## surface reaction Ta(CH3O)(NH)(a) → Ta(CH3O)N(a) + H(a) on the N termination of ε-TaN(10-11)
harmonic transition-state theory on rev-vdW-DF2 results
remark: this method missed its lab check on barriers
log10 of the forward rate constant in s⁻¹ at 200 °C: 6.6
log10 of the forward rate constant in s⁻¹ at 300 °C: 7.7
log10 of the forward rate constant in s⁻¹ at 400 °C: 8.5
log10 of the reverse rate coefficient in s⁻¹ per surface site at 300 °C, for unit coverages of the reacting species: 0.6